First-principles data

When Cs3NiO3 (P-1) (element: Ni) is calculated with PBEsol+U+V, the average linear-response Hubbard U is 7.31 eV, the mean linear-response V (metal–ligand) is 1.51 eV and the PBEsol+U+V d-orbital weight at the VBM is 10 %. When CrAlO₃ (#161) (element: Cr) is calculated with PBEsol+U+V, the average linear-response Hubbard U is 6.44 eV, the mean linear-response V (metal–ligand) is 0.90 eV and the PBEsol+U+V d-orbital weight at the VBM is 15 %. When Fe5O6 (P21/c) (element: Fe) is calculated with PBEsol+U+V, the average linear-response Hubbard U is 6.56 eV, the mean linear-response V (metal–ligand) is 0.77 eV and the PBEsol+U+V d-orbital weight at the VBM is 27 %.